First-principles data

Within rev-vdW-DF2 with HSE06 band edges, an arsenic-for-germanium substitution (AsGe) in cristobalite-like GeSe$_{2}$ (I$\bar{4}$2d, tetragonal) (atoms exchanged with reservoirs of the pure elements) (remark: not checked against measurements) is found to have a formation energy with the Fermi level at midgap of 1.10 eV and a lowest-formation-energy charge state at midgap of -1 e.